First-principles data

EuO4V (space group I41/a), (001) face, 8.5 Å thick layer
functional: DFT (r2SCAN)
largest spin moment on one atom: 6.056 μB

MnN (space group I4/mmm), point defect B_N, sublattice concentration 1/16
functional: DFT (PBEsol)
lattice constant a: 2.901 Å
lattice constant c: 4.038 Å
mean distance from the doped site to its 6 nearest neighbours: 2.028 Å
change in volume per atom: -0.153 %